Formula & Space group & Case & Theory & Remark & Result \\
\hline
tetragonal Mg$_{8}$Ir$_{2}$MnCu & No. 89 & - & AM05 & not the ground state & density of states N(E) averaged over approximately E$_{F}$ ± 0.4 eV 0.556 states/eV per atom; spin polarization P close to the Fermi level -38.33 %; maximum local spin moment 3.618 μ_B \\
orthorhombic BaCa$_{3}$Ir$_{2}$Ag$_{2}$N$_{2}$ & No. 69 & - & r2SCAN-L & - & density of states N(E) averaged over approximately E$_{F}$ ± 0.4 eV 0.383 states/eV per atom; mixing energy relative to Ba$_{2}$IrAgN and Ca$_{2}$IrAgN in the P4/mmm structure 49.64 meV/atom \\
Ti3In & Fmmm & - & DFT-HSE06 & doubtful: the average over energy may be far from the value at the Fermi level itself, and can even change the other way & density of states N(E) averaged over approximately E$_{F}$ ± 0.4 eV 0.642 states/eV per atom \\
TaAu5 & P2/m & - & r2SCAN+D3(BJ)-ATM & - & density of states N(E) averaged over approximately E$_{F}$ ± 0.4 eV 0.589 states/eV per atom \\
HfTaPt10 & C2/m & -3% biaxial strain in the (001) plane, other dimensions held & DFT-PBEsol & - & density of states N(E) averaged over approximately E$_{F}$ ± 0.4 eV 0.696 states/eV per atom; E$_{strain}$ 56.18 meV/atom; direction-averaged in-plane stress σ$_{ip}$ (positive for tension) -21.11 GPa \\
tetragonal Ba$_{4}$ZnAu & No. 123 & - & DFT-HSE06 & - & density of states N(E) averaged over approximately E$_{F}$ ± 0.4 eV 1.168 states/eV per atom; max. Γ phonon freq. (computed cell) 97.73 cm⁻¹ \\
tetragonal Sr$_{5}$CaMg$_{2}$Ag$_{4}$ & No. 139 & on the lattice of BaSr5Mg2Ag4 & DFT-HSE06 & - & density of states N(E) averaged over approximately E$_{F}$ ± 0.4 eV 0.700 states/eV per atom \\
orthorhombic LuTi$_{2}$Al$_{2}$Ga$_{2}$ & No. 44 & - & DFT-HSE06 & - & density of states N(E) averaged over approximately E$_{F}$ ± 0.4 eV 0.576 states/eV per atom; max. Γ phonon freq. (computed cell) 377.8 cm⁻¹; mixing energy relative to LuTi$_{2}$Ga$_{4}$ and LuTi$_{2}$Al$_{4}$ in the I4/mmm structure -1.572 meV/atom \\
hexagonal Ti$_{2}$ZnAl$_{3}$ & No. 194 & - & WC & - & density of states N(E) averaged over approximately E$_{F}$ ± 0.4 eV 0.670 states/eV per atom \\
Y2Co3Ge & R-3m & - & DFT-HSE06 & - & density of states N(E) averaged over approximately E$_{F}$ ± 0.4 eV 0.493 states/eV per atom; shear modulus (VRH average) 47.37 GPa; E$_{Hill}$ 126.8 GPa; C11 223.0 GPa; C12 61.22 GPa; C13 94.28 GPa \\
tetragonal SrScIn & No. 129 & - & rev-vdW-DF2 & - & density of states N(E) averaged over approximately E$_{F}$ ± 0.4 eV 0.823 states/eV per atom \\
trigonal TiAg & No. 164 & 2 + 2 superlattice & DFT-HSE06 & - & density of states N(E) averaged over approximately E$_{F}$ ± 0.4 eV 0.569 states/eV per atom \\